TiVO4 (Pnc2), -3.6% biaxial strain in the (100) plane, other dimensions held | PBEsol | net magnetic moment μ 0.17 μB/atom
Al₂NP (P4̄m2, no. 115), Pm-ordered, unlike-pair fraction 67% | r2SCAN | density ρ 2.775 g/cm³ | ⟨d_NN⟩ 2.063 Å
Ni₃Pd₃GeSi₂ (P6̄, no. 174), biaxially strained by +1% in the (0001) plane | SevenNet-l3i5 (machine-learned potential) | E(ε) − E(0) 1.085 meV per atom | mean biaxial stress (tension positive) 1.302 GPa
NaCl-type SnS | r2SCAN (remark: doubtful: it includes the strain energy of another functional's geometry) | total-energy difference E − E_Pnma 89.59 meV per atom
Zr₂YNaO₆ (Amm2, no. 38), at 3 GPa | PET-OMat-S (machine-learned potential) | cell volume per atom 13.9 Å3/atom
Sc₂LuLaO₆ (R32, no. 155), constrained to the LaLuIn₂O₆ lattice | PBEsol | directional harmonic mean hole mass ⟨1/m_h*⟩⁻¹ 0.813 mₑ
vacancy-ordered double perovskite Cs2SnCl6 (Fm-3m), -2% biaxial strain in the (001) plane | PET-OMAD-S+D3(BJ) (machine-learned potential) | E(ε) − E(0) 1.998 meV per atom | mean biaxial stress (tension positive) -0.624 GPa
PtNi4CuAl6 (Pm), +1.5% uniaxial strain along [010] | PBEsol | longest Ni–neighbour distance in the first coordination sphere 2.964 Å | mean transverse strain ε_trans -0.613 %
ordered Mg₀.₅Zn₀.₅Se (R3m, no. 160) | r2SCAN (remark: doubtful: it includes the strain energy of another functional's geometry) | E_form -1.14 eV per atom
CdHgSTe (P3m1), +1% uniaxial strain along [0001] | Stillinger-Weber (force field) | lowest ω_opt(Γ) (< 0 if imaginary) 55.66 1/cm
TiPbO₃ (Amm2, no. 38) | GW (G₀W₀@LDA) | calculated smallest valence-to-conduction band gap at the same k-point 3.759 eV
BiTiLa₂O₆ (R3, no. 146), at 2 GPa | HSE06 | max. atomic spin moment m_s 0.110 μB